Q: What does PBE+D3(BJ) give for a free-standing 2D crystal of rhombohedral MoSeTe (R3m) (2 layers)?
A: The average nearest-neighbor distance ⟨dNN⟩ is 2.596 Å, the vertical distance between the top and bottom atoms is 10.12 Å and the average spacing between adjacent layers is 6.628 Å.

Task: estimate the r2SCAN result for a (010) slab of orthorhombic In3P2Sb (Imm2) (6.4 Å film).
Answer: average nearest-neighbor distance ⟨dNN⟩ 2.591 Å, film thickness measured between the outermost atomic centers 4.751 Å and minimum atomic pair distance r_min 2.541 Å

Q: What does PBE give for a (010) slab of monoclinic SnGeSb2Te5 (Cm) (9.3 Å film)?
A: The average nearest-neighbor distance ⟨dNN⟩ is 2.884 Å, the film thickness measured between the outermost atomic centers is 6.879 Å and the minimum atomic pair distance r_min is 2.723 Å.

Task: estimate the PBEsol result for a (101) slab of tetragonal NiZr2 (I4/mcm) (10.0 Å film).
Answer: average nearest-neighbor distance ⟨dNN⟩ 2.605 Å, film thickness measured between the outermost atomic centers 8.555 Å and minimum atomic pair distance r_min 2.521 Å